{"compound": "aqueous [Zr(C6H10NO4)(OH)(H2O)2]", "system": "capped octahedral, singlet, ligand bound by 2 alcohol O, 1 amine N and 1 carboxyl O; ligand, in any protonation state: bicinate", "method": "ωB97M-V/SMD//B3LYP-D4 with no outer waters", "lowest Wiberg bond order from Zr to the ligand's alcohol O": 0.72, "highest Wiberg bond order from Zr to the ligand's alcohol O": 0.82, "Wiberg bond order of the Zr–O(carboxyl) bond": 0.49, "Zr–ligand Wiberg bond order (amine N donor)": 0.30, "WBO(Zr–OH)": 0.70, "smallest Zr–O(water) Wiberg bond index (WBI)": 0.26}
{"compound": "amorphous Ga-Zn oxide (Ga:Zn = 1:1)", "system": "Zn atom (bonded to 4 O; 2.60 Å from the defect) at interstitial H (charge -1; as a hydroxyl; nearest metals Ga at 2.5 Å, Zn at 2.6 Å, Zn at 2.7 Å, Ga at 2.7 Å and Ga at 3.6 Å)", "method": "r²SCAN", "remark": "not checked against measurements; a learned potential made the glass; metals trap two of the electrons; includes a lasting rearrangement of the glass; without the cell's charged background, about 0.2 eV higher per unit of positive charge; with the core hole its sign may differ", "Zn 1s BE shift (initial state only) vs. mean Zn BE of the defect-free film [eV]": 0.41, "Zn 1s binding energy shift without final-state effects, relative to the same atom in the absence of the defect [eV]": 0.43}
{"compound": "otherwise clean Ge(001)-2×1", "system": "reaction GaCH3* → Ga* + CH3* (decomposition of an adsorbed fragment; the group's CH3 moves to a surface Ge atom that is two bonds from its site) bridging the two atoms of one dimer (Ge and Ge), 2.56 nm² cell", "method": "rev-vdW-DF2//r2SCAN+rVV10", "remark": "r2SCAN+rVV10 missed its lab check on barriers; the surface rearranged as it relaxed", "activation energy from the start of the reaction path [eV]": 0.83, "reverse reaction barrier [eV]": 1.44}
{"compound": "thermal ALD of TiSi2 on Si/Ti-terminated C54-TiSi2(131) (axes a < b < c) from TiI4, then SiCl4, then H2", "system": "doses: 10 Pa for 2 s then 100 Pa for 10 s then 100 Pa for 10 s, with 5 s purges", "method": "a mean-field microkinetic model on RPBE//rev-vdW-DF2 (worse than guessing on published processes)", "remark": "this model missed its lab check; some by-products' volatility is assumed; no growth of TiSi2; that may be false, as this functional puts deposition too far uphill", "net Si loading per cycle at T = 100 °C [atoms/nm²]": 0.00, "net Ti loading per cycle at T = 100 °C [atoms/nm²]": 0.00, "net Si loading per cycle at T = 200 °C [atoms/nm²]": 0.00, "net Ti loading per cycle at T = 200 °C [atoms/nm²]": 0.00}
{"compound": "Rh(111) (clean surface)", "system": "ordered monolayer of the carboxylic acid C5H10O2 (R-COOH → RCOO* + ½ H2, R = butyl), 4.6 molecules per square nanometre, with 2 in the computational cell", "method": "optB88-vdW on rev-vdW-DF2 geometries", "remark": "not checked against measurements", "monolayer formation energy per molecule from the uncoated substrate and the vapor (negative values favorable) [eV]": -1.38}
{"compound": "Ti_2 cluster supported on a MoS2 monolayer", "system": "most stable structure located, not reacted with the substrate", "method": "r2SCAN+rVV10", "remark": "this method missed its lab check; the intact adatom is only metastable; rests on an intact structure that is metastable against reacting with the surface", "island binding energy per atom with respect to well-separated adatoms (> 0 if bound) [eV]": 0.46, "energy to remove one atom from the cluster as an isolated adatom [eV]": 0.93}
{"compound": "2H-WS2 (space group P63/mmc) with Sb replacing 2.08% of the S atoms (7.7×10²⁰ cm⁻³)", "system": "bulk layered material, ordered neutral dopants, lattice constants fixed at pristine r2SCAN+rVV10 values, SOC neglected", "method": "r2SCAN on r2SCAN+rVV10 geometries", "remark": "not checked against measurements", "doping-induced valence band edge shift (aligned at the host cores) [eV]": 0.074, "unfolded weight at the valence band edge Ev [%]": 96, "VBM weight on Sb [%]": 2.5, "CBM shift upon doping, with host-core alignment [eV]": 0.007, "fraction of spectral weight preserved at the conduction band edge [%]": 97, "Sb-projected weight of the conduction-band edge [%]": 0.8}
{"compound": "amorphous In-Ga-Zn-O (In:Ga:Zn = 3:1:1)", "system": "In atom (bonded to 5 O; 2.91 Å from the defect) at interstitial H (charge -1; as a hydroxyl; nearest metals Zn at 2.4 Å, In at 2.6 Å, Ga at 2.6 Å, In at 2.7 Å and In at 2.9 Å)", "method": "HSE06 on r2SCAN geometries", "remark": "such values missed their lab check, which had only other elements; a learned potential made the glass; metals trap two of the electrons, and in HSE06 such forms are almost never as stable as charge +1; includes a lasting rearrangement of the glass", "QCC C_Q for In-115 [MHz]": 368}
{"compound": "single adatom of Zr at a step of type A (square microfacet) on Ir(111)", "method": "transition-state theory on RPBE with r2SCAN+rVV10's prefactor", "remark": "the same calculation in r2SCAN+rVV10 missed its lab check on barriers", "Γ_hop per path on the terrace at 25 °C [s⁻¹]": 1.4e+06, "Γ_hop per path on the terrace at 100 °C [s⁻¹]": 2.6e+07, "Γ_hop per path on the terrace at 250 °C [s⁻¹]": 7.1e+08, "Γ_hop per path on the terrace at 400 °C [s⁻¹]": 4.4e+09}
{"compound": "SiH2I2 adsorbed on Si-terminated tetragonal WSi2(112) precovered with 6.4 CH per nm²", "system": "1.24 nm² cell", "method": "rev-vdW-DF2", "remark": "the surface itself rearranges", "net Bader charge of the adsorbate [e]": 0.05, "ΔWF on adsorption [eV]": -0.21, "harmonic ν_max of the adsorbate [cm-1]": 2191}
{"compound": "excess Sn atom in non-crystalline Ni55W45", "system": "inserted into the largest voids, then relaxed, average over sites", "method": "RPBE on r2SCAN geometries", "remark": "the same calculation in r2SCAN missed its lab check; a learned potential made the glass; other atoms move most in some hops; single hops understate the barrier to diffusion", "activation energy of the lowest-barrier elementary jump [eV]": 1.95}
{"compound": "a single Nb adatom on α-cristobalite SiO2(101) with 4.9 F per nm²", "system": "unreacted with the surface", "method": "r2SCAN+rVV10", "remark": "this method missed its lab check; rests on an intact structure that is metastable against reacting with the surface", "adatom binding energy Eb, free-atom reference (positive = bound) [eV]": 0.45}
{"compound": "the reaction CNH2* → NH2* + C* on Al/Ru-terminated RuAl(110)", "method": "RPBE//rev-vdW-DF2", "remark": "not checked against measurements", "reaction energy E_rxn, non-interacting separate adsorbates [eV]": 0.19}
{"compound": "an extra Ti atom in silicon-rich hydrogenated amorphous silicon nitride (SiN:H) with 13% H", "system": "charge +3, Fermi level at mid-gap, mean over cells' lowest sites", "method": "r2SCAN+rVV10 on r2SCAN geometries", "remark": "not checked against measurements; the glass is a bond-switching model; the guest binds to a flaw of the glass in some cells", "E_sol (ref. bulk Ti) [eV]": 3.47, "solution energy referenced to the isolated Ti atom [eV]": -1.41}
{"compound": "vapor-phase conversion of SiHCl(CH3)2 and SiH4 into SiH2ClCH3 and SiH3CH3 by exchange of ligands", "method": "transition-state theory with Eckart tunneling on CCSD(T)//ωB97X-D3(BJ)", "remark": "not checked against measurements", "log10 k_HPL at 100 °C (k in cm³/molecule/s)": -54.1, "log10 k_HPL at 200 °C (k in cm³/molecule/s)": -45.6, "log10 k_HPL at 300 °C (k in cm³/molecule/s)": -40.1, "log10 k_HPL at 400 °C (k in cm³/molecule/s)": -36.2}
{"compound": "2H-aluminum nitride", "system": "nearest-neighbor Si_{Al}–B_{Al} pair, charge 0, spin 1/2, about C1 symmetry, nucleus: Al with 4 N at 1.89 to 1.92 Å, 3.11 Å from the atom with the most spin", "method": "PBEsol on HSE06 geometries", "remark": "the isotropic part lacks core polarization", "²⁷Al Fermi contact coupling A_iso [MHz]": 26.4, "b(²⁷Al) = (A∥ − A_iso)/2 [MHz]": 1.47}
{"compound": "Ag(111) at zero adsorbate coverage", "system": "etch step CCl4(g) → CCl3 (on 1 Ag) + Cl (on 3 Ag) (CCl4 breaking its C-Cl bond), periodic surface cell, 1.15 nm² in area", "method": "r2SCAN+rVV10", "Cl-C separation at the saddle point (bond broken in the reaction) [Å]": 2.07, "ν_imag of the transition state (lower bound) [cm-1]": 189}
{"compound": "monoclinic ZrO2", "space_group": "P21/c", "system": "Y on Zr's site, charge 0, spin 1/2, about C1 symmetry, nucleus: O with 3 Zr at 2.06 to 2.18 Å, 2.68 Å from the atom with the most spin", "method": "r2SCAN on HSE06 geometries", "remark": "a lower, rearranged state exists", "spin density integrated over the atom's Voronoi cell [electrons]": 0.084}
{"compound": "cubic Cu (copper)", "space_group": "Fm-3m", "system": "Mn_Cu-B_i pair, supercell with 108 lattice sites", "method": "r²SCAN", "Mn–B distance in the lowest-energy configuration found [Å]": 2.06}
{"compound": "non-crystalline Al2O3 layer over a non-crystalline In3GaZn2O8 underlayer", "system": "Al atom (bonded to 5 O at 1.73 to 2.01 Å; 3.6 Å from the defect's centre; 2.1 Å into the amorphous Al2O3 from the interface) at an O vacancy with added S (charge +6; 1.1 Å into the amorphous In3GaZn2O8 from the interface) in a stack", "method": "r2SCAN ΔSCF on HSE06 geometries", "remark": "atoms' shifts narrowly missed their lab check; one small model of the interface; includes a wider rearrangement of the stack; an unsure alignment; atoms move off their sites; the passivant doesn't stay bonded at the defect; the frozen core made Al's shifts 12% off in test molecules", "ΔEB(Al 2p) relative to the same atom in the defect-free system [eV]": 1.77}
{"compound": "adsorbate-free Al (111) facet", "system": "Ga atom (in C2H6Ga; bonded to 2 C, and to 3 Al of the surface) of the adsorbed product of the step GaMe3 → GaMe2* + Me*, coverage = 0.91/nm2", "method": "r2SCAN ΔSCF on r2SCAN+rVV10 geometries", "remark": "not checked against measurements; the product may have lower forms", "work-function-corrected Ga 2p3/2 core-level shift relative to Ga bonded to 3 C in gaseous GaMe3 (adsorbate-free surface Φ added) [eV]": -2.82, "initial-state part of the Ga 2p3/2 shift (relative to Ga bonded to 3 C in gaseous GaMe3, after adding the adsorbate-free surface's work function) [eV]": 0.54, "final-state (screening) part of the Ga 2p3/2 shift (relative to Ga bonded to 3 C in gaseous GaMe3, after adding the adsorbate-free surface's work function) [eV]": -3.36}
{"compound": "HF2⁻-mediated Si–O bond scission in the SiO2 model cluster Si(OSiH3)F2-OSiH3 in water", "system": "1 M etchant, no further explicit water, associative path", "method": "PBE0-D3(BJ)/SMD//B3LYP-D4", "remark": "this method missed its lab check; with so few waters the separated reactants lie too high, so the etchant seems too reactive", "ΔGRC relative to isolated reactants (T = 25 °C) [kJ/mol]": 17.9, "ΔG of TS1 for Si-F bond formation at 25 °C with respect to the separate reactants [kJ/mol]": 19.2, "ΔG for forming the first intermediate, an adduct, from the separate reactants at 25 °C [kJ/mol]": -2.7, "ΔG(TS2, Si–F formation + H transfer) vs. separated reactants at 25 °C [kJ/mol]": 66.3, "second-intermediate free energy referenced to the free reactants (adduct, 25 °C) [kJ/mol]": 9.2, "free energy of adduct intermediate IM3 with respect to the isolated reactants at 25 °C [kJ/mol]": 5.7}
{"compound": "5-layer WS2 with AbA BaB AcA CbC BcB stacking", "system": "stacking listed bottom to top, anions in uppercase", "method": "optB86b-vdW", "remark": "not checked against measurements; this method probably binds layers somewhat too strongly", "layer-layer binding energy per vdW interface [meV/Å^2]": 25.26}
{"compound": "amorphous indium zinc oxide with an atomic In:Zn ratio of 2:1", "system": "O atom (bonded to 3 In and 1 Zn; 3.35 Å from the defect) at an O vacancy (charge +2; the missing O was bonded to 2 In and 1 Zn; nearest metals In at 2.4 Å, Zn at 2.6 Å, In at 2.8 Å, In at 3.0 Å and In at 3.1 Å)", "method": "HSE06 on r2SCAN geometries", "remark": "such values missed their lab check; a learned potential made the glass; the sign means little, as η is near 1", "¹⁷O quadrupolar coupling constant C_Q [MHz]": 3.61}